Formula  Space group  Functional  Result
La$_2$Rh$_4$Sn$_3$Ge  P$\bar{4}$m2  r2SCAN  abs. cross section per particle volume (small sphere in water, 400–700 nm) 21 μm²/μm³; abs. cross section per particle volume (small sphere in water, 700–1350 nm) 7.0 μm²/μm³
C18H9Cl2F3N4O  P21  r²SCAN+rVV10  electron occupation of the 2p subshell per nitrogen atom 3.3; normalized first moment of the occupied N 2p projected density of states about the VBM -4.28 eV; electron occupation of the 3p subshell per chlorine atom 5.0; normalized first moment of the occupied Cl 3p projected density of states about the VBM -3.40 eV; electron occupation of the 2p subshell per fluorine atom 5.2; normalized first moment of the occupied F 2p projected density of states about the VBM -6.30 eV
SrCu$_2$In$_2$  C2/m  r2SCAN  K$_0$ 52 GPa
YbMn$_2$  Ama2  r2SCAN  Yb 5d projected DOS at the Fermi level (states/eV per Yb atom) 0.80; Yb 4f projected DOS at the Fermi level (states/eV per Yb atom) 0.82; Mn 3d projected DOS at the Fermi level (states/eV per Mn atom) 0.51